{"formula": "rock-salt MgO", "case": "Tc atom occupying a Mg lattice site (Tc(Mg)), charge +1, spin 1, about D4h symmetry", "xc": "DD-PBE0 on HSE06 geometries", "net spin on all the Mg atoms [electrons]": 0.01, "net spin on all the O atoms [electrons]": 0.33, "net spin on all the Tc atoms [electrons]": 1.66}